First-principles data

Q: What does HISS give for As on Si's site next to interstitial H in α-quartz SiO2 (P3221) (net spin 1 μB at charge +1 and 0 μB at charge 0, in a metastable form at charge +1) (remark: it has rearranged away from the named sites; one charge is never the lowest (negative U); one vibration describes it poorly; such values missed their lab check)?
A: The electron–phonon coupling strength (Huang–Rhys factor) in charge state +1, from the geometry of charge state 0 is 10, the ħω_eff, charge state q = +1, along the +1/0 configuration coordinate is 163 meV, the electron–phonon coupling strength (Huang–Rhys factor) in charge state 0, from the geometry of charge state +1 is 12, the ħω_eff, charge state q = 0, along the +1/0 configuration coordinate is 160 meV and the FWHM at 0 K of the luminescence from electron capture by a centre of charge +1 is 0.50 eV.

Q: What does HISS give for an Ir_{Hf} center in monoclinic HfO2 (P21/c, monoclinic) (spin state with total moment 0 μB for defect charge -1 and 1 μB for defect charge -2) (remark: a lower electronic state was found; one charge is never the lowest (negative U); one vibration describes it poorly; from an extrapolated curve; such values missed their lab check)?
A: The electron–phonon coupling strength (Huang–Rhys factor) in charge state -2, from the geometry of charge state -1 is 97.

Q: What does HISS give for a Se_{O} center in α-Al2O3 (net spin 1 μB at charge +3 and 0 μB at charge +2, in a metastable form at charge +3 and +2) (remark: one charge is never the lowest (negative U); one vibration describes it poorly; such values missed their lab check)?
A: The electron–phonon coupling strength (Huang–Rhys factor) in charge state +3, from the geometry of charge state +2 is 74, the ħω_eff, charge state q = +3, along the +3/+2 configuration coordinate is 26 meV, the electron–phonon coupling strength (Huang–Rhys factor) in charge state +2, from the geometry of charge state +3 is 81, the ħω_eff, charge state q = +2, along the +3/+2 configuration coordinate is 26 meV, the FWHM at 0 K of the luminescence from electron capture by a centre of charge +3 is 0.60 eV and the emission linewidth at 0 K for hole capture by the +2 charge state is 0.51 eV.

Q: What does HSE06 give for an O_{i} center in beta-Si3N4 (P63/m, hexagonal) (spin state with total moment 1 μB for defect charge -1 and 0 μB for defect charge -2) (remark: one charge is never the lowest (negative U); one vibration describes it poorly; such values missed their lab check)?
A: The electron–phonon coupling strength (Huang–Rhys factor) in charge state -1, from the geometry of charge state -2 is 30, the ħω_eff, charge state q = -1, along the -1/-2 configuration coordinate is 38 meV, the electron–phonon coupling strength (Huang–Rhys factor) in charge state -2, from the geometry of charge state -1 is 48, the ħω_eff, charge state q = -2, along the -1/-2 configuration coordinate is 42 meV and the FWHM at 0 K of the luminescence from electron capture by a centre of charge -1 is 0.48 eV.

Q: What does DD-r²SCAN give for the Hf_{In}–V_{O} complex in monoclinic InGaZnO4 (P2/m, monoclinic) (ordered cation sublattice, sites In(6 O, d̄ = 2.19 Å) and O(3 In + 1 Zn, d̄ = 2.12 Å), M = 1 μB at q = +2 and 0 μB at q = +1, metastable state for q = +2) (remark: one charge is never the lowest (negative U); the pair isn't bound at some charges; one vibration describes it poorly; such values missed their lab check)?
A: The electron–phonon coupling strength (Huang–Rhys factor) in charge state +2, from the geometry of charge state +1 is 61, the ħω_eff, charge state q = +2, along the +2/+1 configuration coordinate is 19 meV, the electron–phonon coupling strength (Huang–Rhys factor) in charge state +1, from the geometry of charge state +2 is 46, the ħω_eff, charge state q = +1, along the +2/+1 configuration coordinate is 19 meV and the emission linewidth at 0 K for hole capture by the +1 charge state is 0.44 eV.